In2Al2N3P [Cm], O_N (next to 2 Al), 1 in every 12 substituted
functional: MACE-MPA-0 (machine-learned potential)
substitution energy: -2.45 eV

IrCo3Si4 [R3], Pt substituting for Ir, 1 in 4
functional: GGA-PBE
remark: doubtful: it includes the strain energy of another functional's geometry
substitution energy: 0.50 eV

Ge4SSeTe2 [Pm], Bi substituting for Se, 1 in 4
functional: r²SCAN
remark: doubtful: it includes the strain energy of another functional's geometry
substitution energy: 1.21 eV

magnesium cadmium zinc sulfide MgCdZnS3 [P3m1], Br_S (next to 3 Cd and 3 Zn), 1 in every 12 substituted
functional: PET-OMat-S+D3(BJ) (machine-learned potential)
substitution energy: 0.20 eV

vanadium tungsten nitride VWN2 [Imm2], Nb_V, 1 in every 8 substituted
functional: GGA-PBEsol
substitution energy: 0.53 eV

γ-GaSe [R3m], Bi substituting for Se (site 2 of 2), 1 in 14
functional: LDA
remark: doubtful: it includes the strain energy of another functional's geometry
substitution energy: 1.95 eV

yttrium scandium aluminum nitride YSc2AlN4 [P2/m], Zr_Y, 1 in every 4 substituted
functional: PET-OMat-S (machine-learned potential)
substitution energy: -0.97 eV

Hf3TiC2N2 [P4mm], F_N (next to 2 Hf and 4 Ti), 1 in every 8 substituted
functional: GGA-PBE
substitution energy: -0.99 eV

B2 ScAl, Zr_Sc, 1 in every 16 substituted
functional: GGA-PBEsol
substitution energy: 0.28 eV

L12 LaSn3 [Pm-3m], Ce substituting for La, 1 in 8
functional: SevenNet-l3i5 (machine-learned potential)
substitution energy: 0.21 eV

InBP2 [R3m], S_P (4-fold site), 1 in every 14 substituted
functional: LDA
remark: doubtful: it includes the strain energy of another functional's geometry
substitution energy: -0.73 eV

Sn4As3P [Pm-3m], Sb_Sn (next to 6 As), 1 in every 16 substituted
functional: r²SCAN+D3(BJ)-ATM
substitution energy: 0.24 eV

trigonal Te, I_Te, 1 in every 27 substituted
functional: r²SCAN
remark: doubtful: it includes the strain energy of another functional's geometry
substitution energy: 0.38 eV

scandium tantalum oxide ScTaO4 [I-4m2], N_O (next to 1 Sc and 2 Ta), 1 in every 20 substituted
functional: GGA-PBEsol
substitution energy: 5.14 eV

indium gallium aluminum oxide In2GaAlO6 [P-6m2], Cd_In, 1 in every 6 substituted
functional: PET-OMat-S (machine-learned potential)
substitution energy: 2.51 eV

WMoS2Se2 [P3m1], Ta substituting for W, 1 in 4
functional: SCAN
remark: doubtful: it includes the strain energy of another functional's geometry
substitution energy: -0.91 eV

TiGeSi [F222], As_Si, 1 in every 12 substituted
functional: MACE-MPA-0 (machine-learned potential)
substitution energy: -0.02 eV

Ge2Si3 [P-1], Sb_Ge (next to 2 Ge and 2 Si), 1 in every 16 substituted
functional: GGA-PBE
substitution energy: 0.91 eV

ZnN2O6 [Pa-3], Au_Zn, 1 in every 4 substituted
functional: MACE-MPA-0+D3(BJ) (machine-learned potential)
substitution energy: 3.52 eV

Mg3SSeTe [Imm2], Br substituting for S, 1 in 5
functional: GGA-PBEsol
substitution energy: 1.50 eV

Mg2Hg [Pnma], Sn substituting for Hg, 1 in 8
functional: GGA-PBEsol
substitution energy: 0.40 eV

chalcopyrite CuGaSe2 [I-42d], Pb substituting for Ga, 1 in 8
functional: GGA-PBE
remark: doubtful: it includes the strain energy of another functional's geometry
substitution energy: 1.31 eV

indium gallium nitride InGa5N6 [P3m1], Si_Ga (site 1 of 5), 1 in every 15 substituted
functional: r²SCAN
substitution energy: 0.00 eV

ZrTiPt2Si2 [Pmn21], Ga substituting for Si (next to 4 Pt, 3 Ti and 2 Zr), 1 in 8
functional: PET-OMat-S (machine-learned potential)
substitution energy: 0.73 eV

A15 V3Al, Zn_Al, 1 in every 8 substituted
functional: GGA-PBEsol
substitution energy: 0.61 eV

Li2SrGeS4 [I-42m], Sb_Ge, +0.8% biaxial strain in the (001) plane, 1/4 doping
functional: PET-OMat-S (machine-learned potential)
substitution energy: 1.60 eV

Ga2AlAsSb2 [P3m1], Si_Al, 1 in every 4 substituted
functional: r²SCAN
remark: doubtful
substitution energy: 1.40 eV

Sr2TiTaO6 [I4/m], Nb substituting for Ta, 1 in 4
functional: PET-OMat-S (machine-learned potential)
substitution energy: 0.80 eV

indium gallium aluminum phosphide InGa2Al3P6 [Cm], Sn_Ga (site 2 of 2), 1 in every 6 substituted
functional: LDA
remark: doubtful: it includes the strain energy of another functional's geometry
substitution energy: 1.57 eV

Pt, Ga_Pt, 1 in every 27 substituted
functional: PET-OMAD-S (machine-learned potential)
substitution energy: -1.79 eV

Ga4TeSe2S [P3m1], I substituting for Te, 1 in 4
functional: PBE+D3(BJ)
substitution energy: 0.33 eV

strontium aluminum silicide SrAl2Si2 [P-3m1], Y_Sr, 1 in every 6 substituted
functional: GGA-PBE
substitution energy: -0.27 eV